DFT results

amorphous InGaZnO4 of low density (4.75 g/cm³), Zn atom (neighbours O at 1.91, 1.92 and 1.95 Å; H at 1.77 Å; nearest metal Zn at 2.90 Å; 1.69 Å from the defect) at an O vacancy holding one H (charge -1; as H on metal; the missing O was bonded to 1 In and 3 Zn; nearest metals Zn at 1.7 Å, In at 2.0 Å, Zn at 2.3 Å, Zn at 3.1 Å and Zn at 3.2 Å) by r²SCAN ΔSCF (remark: not checked against measurements; a learned potential made the glass; it may ionize in a larger cell; metals trap two of the electrons, and in HSE06 such forms are almost never as stable as charge +1; without the cell's charged background, about 0.2 eV higher per unit of positive charge) => EB(Zn 2p) − ⟨EB(Zn 2p, defect-free film)⟩ 0.10 eV
amorphous phase of In-Ga-Zn-O with 2:1:1 cation stoichiometry, Zn atom (neighbours O at 1.83, 1.87, 1.96 and 2.31 Å; nearest metal Zn at 2.80 Å; 2.4 Å from the defect) at interstitial H (charge +1; as a hydroxyl; nearest metals Zn at 2.4 Å, Ga at 2.5 Å, In at 2.7 Å, Zn at 2.8 Å and Ga at 3.1 Å) by HSE06 ΔSCF on r²SCAN geometries (remark: not checked against measurements; a learned potential made the glass; without the cell's charged background, about 0.2 eV higher per unit of positive charge) => EB(Zn 2p) − ⟨EB(Zn 2p, defect-free film)⟩ 0.21 eV